First-principles data

Q: What does r2SCAN give for cleavage on the (100) plane of VC [Fm-3m] (remark: this method missed its lab check; leaves out plastic flow and lattice trapping)?
A: The ideally brittle (Griffith) mode I toughness, minimised over crack front orientation is 1.25 MPa m^0.5 and the highest mode-I Griffith critical stress intensity KG among all crack-front directions is 1.26 MPa m^0.5.